First-principles data

| Formula | Space group | Case | Theory | Remark | Result | observed |
|---|---|---|---|---|---|---|
| rock-salt LaTe | Fm-3m | -4.5% biaxial strain in the (111) plane | PBE | without LO-TO splitting | highest zone-center phonon frequency 153 cm-1 | - |
| tetragonal GaInN2 | #122 | - | LDA | - | mean electron effective mass 0.08 m_e | - |
| tetragonal AlBAs2 | #115 | - | WC | doubtful | mean electron effective mass 0.43 m_e | - |
| tetragonal PbTiO3 | #99 | at 12 GPa | PBEsol | - | bulk modulus 212 GPa | PbTiO3 (tetragonal perovskite, P4mm) at ambient pressure: bulk modulus = 85.7 GPa (X-ray diffraction) |
| Sr2ZnN2 | I4/mmm | - | GW (G0W0@PBE) | - | calculated band gap 1.7 eV | - |
| Ru3OsAl4 | Im-3m | - | LAK | - | density of states within about 0.4 eV of the Fermi level 0.715 states/eV per atom; energy of mixing from OsAl and RuAl in the Pm-3m structure 0.393 meV/atom | - |
| rutile MgF2 | P42/mnm | -2% uniaxial strain along [001] | PBEsol+D3 | - | mean electron effective mass 0.52 m_e | - |
| GaP | - | - | LDA | - | hole mass (harmonic mean over directions) 0.197 m_e | hole mass = 0.6 m_e (single value) |